First-principles data

According to HSE06 hybrid DFT, rhombohedral Zn3TeO6 in R-3 has a calculated energy gap of 3.33 eV.